Computed values

Crystal; Space group; System; Functional; Remark; Result
reaction C6H6* → cyclo[CCHCHCHCHCH]* + H* on Si-terminated tetragonal MoSi2(112); -; -; r2SCAN+rVV10//rev-vdW-DF2; not checked against measurements; ΔE_rxn (species adsorbed separately) -0.42 eV
a-HfO2 with an OH site density of 6.7 sites/nm²; -; "reaction O-H* + HfCl4 → O-HfCl3* + HCl at a full inhibitor layer of bis(dimethylamino)dimethylsilane (bound by SiMe2(NMe2)2 + H* → SiC4H12N* + C2H7N; 1.7 per nm²), less one molecule per cell,, surface cell area 1.19 nm², p = 10 Pa"; transition-state theory on optB88-vdW//r2SCAN+rVV10; "not checked against measurements; from a constrained structure, not a true saddle; one patch of a glass that a learned potential made; the true top may be higher; with estimated vibrations"; "base-10 logarithm of the per-site net rate in s⁻¹ at 150 °C, assuming no competing reactions 3.8; base-10 logarithm of the per-site net rate in s⁻¹ at 250 °C, assuming no competing reactions 4.1; base-10 logarithm of the per-site net rate in s⁻¹ at 350 °C, assuming no competing reactions 4.1"
4H-silicon carbide; P63mc; defect pair of a substitutional B impurity at the C site and a substitutional P impurity at the Si site (B_C–P_Si), 4H polytype, charge 0, on the C site with 4 Si at 1.89 Å and the Si site with 4 C at 1.88 to 1.89 Å, atom: C with 1 P at 1.84 Å and 3 Si at 1.91 to 1.92 Å, 1.8 Å from the defect; PBEsol ΔSCF on r2SCAN geometries; such values missed their lab check; "C 1s core-level shift relative to the same site in the perfect crystal 0.56 eV; C 1s core-level shift with respect to the site-averaged pristine bulk value 0.54 eV"
bare TiN(100); -; "reaction NMe3 → C3H8N* + H* (by C-H scission, with the H going to the surface's N; NMe3 = trimethylamine), 1.16 nm² cell, gas at 10 Pa"; transition-state theory on r2SCAN+rVV10; "this method missed its lab check on sticking probabilities; with estimated vibrations"; "lg(A/s⁻¹) for the forward reaction of the adsorbed reactant, T = 250 °C 12.5; log10 k_fwd (k_fwd in s⁻¹, adsorbed reactant) at 250 °C -0.1"
the aqueous cleavage of the Si-O bond of Si(OH)3-OSiH3 (a cluster model of SiO2) by acid hydrolysis with H3O⁺; -; 1 further explicit water, etchant at 1 mol/L, associative path; r2SCAN-D4/SMD//B3LYP-D4; "this method missed its lab check; with so few waters the separated reactants lie too high, so the etchant seems too reactive"; "Gibbs free energy barrier at 25 °C (largest rise from the reactants or any preceding minimum) 80.0 kJ/mol; lg(k/s⁻¹) per bond from Eyring theory at 25 °C and c(etchant) = 1 mol/L -1.2"
F⁻-assisted hydrolysis of the Si–N bond in the silicon nitride cluster model Si(NH2)3-N(SiH3)2 in aqueous solution; -; 3 additional explicit water molecules, 1 M etchant, associative mechanism; LC-ωPBE-D3(BJ)/SMD//B3LYP-D4; "this method missed its lab check; the change with temperature is unreliable; ωB97M-V's Si-N barriers are far below those from measured etch rates"; lg(k/s⁻¹) per bond from Eyring theory at 80 °C and c(etchant) = 1 mol/L -1.8
interstitial oxygen in amorphous indium zinc oxide (In:Zn = 1:3); -; at a site where it rests at charge 0 as a peroxide ion, with O bonded to Zn at 1.94 Å, In at 2.17 Å, and O bonded to Zn at 1.98 Å, In at 2.24 Å, In at 2.63 Å, Fermi level at the conduction band minimum, against ½O2; HISS; "a learned potential made the glass; not checked against measurements, and a related check on crystals missed; a single hole may be bound too weakly; one site in one model"; formation energy in charge state -1 0.26 eV
ZnMe2 adsorbed on bare α-Al2O3(0001); -; coverage 0.73 per nm², reacted: split into ZnCH3 (on O) and CH3 (on Al), 1 Zn-C bond opened; RPBE-D3//r2SCAN+rVV10; "not checked against measurements; other products may be lower"; energy of reactive adsorption from the gas phase, negative for exothermic adsorption -1.84 eV